Compound; Symmetry; Case; Theory; Remark; Result
RuSi (ruthenium monosilicide); Pm-3m; iron impurity atoms dissolved, element-rich limits at μ_i = μ_i(pure element) or where a vacancy formation energy reaches zero, other compounds neglected; PBEsol on r²SCAN geometries; "the same calculation in r2SCAN missed its lab check; this route is in doubt"; "equilibrium E_a for Ru-vacancy-assisted diffusion from the ground-state site, Ru-rich 5.31 eV; activation energy for Ru-vacancy-mediated diffusion at equilibrium under Si-rich conditions, referenced to the most stable site 4.39 eV"
Al3Ru2; I4/mmm; zinc impurity atoms dissolved, element-rich limits at μ_i = μ_i(pure element) or where a vacancy formation energy reaches zero, other compounds neglected; PBEsol on r²SCAN geometries; "the same calculation in r2SCAN missed its lab check; this route is in doubt"; "equilibrium E_a for Ru-vacancy-assisted diffusion from the ground-state site, Ru-rich 6.79 eV; activation energy for Al-vacancy-mediated diffusion at equilibrium under Ru-rich conditions, referenced to the most stable site 2.86 eV; activation energy for Ru-vacancy-mediated diffusion at equilibrium under Al-rich conditions, referenced to the most stable site 3.67 eV; equilibrium E_a for Al-vacancy-assisted diffusion from the ground-state site, Al-rich 5.33 eV"